First-principles data

HSE06 on r²SCAN geometries predicts that a Zn atom (neighbours O at 1.90, 1.93 and 1.94 Å; H at 1.76 Å; nearest metal Zn at 2.92 Å; 1.76 Å from the defect) at interstitial H (charge 0; as H on metal; nearest metals Zn at 1.8 Å, Zn at 1.8 Å, In at 2.7 Å, Ga at 2.9 Å and In at 3.1 Å) in InGaZnO4 (amorphous, low density, 4.75 g/cm³) (remark: a learned potential made the glass; the structure isn't a minimum in HSE06; the isotropic part lacks core polarization; this form is never the stable one in HSE06) has a ⁶⁷Zn isotropic hyperfine parameter A_iso of -9.6 MHz, a smallest-magnitude principal component of the zinc-67 hyperfine interaction of 6.8 MHz, an intermediate-magnitude principal value of the ⁶⁷Zn hyperfine tensor of -13.2 MHz and a largest-magnitude principal value of the ⁶⁷Zn hyperfine tensor of -22.6 MHz.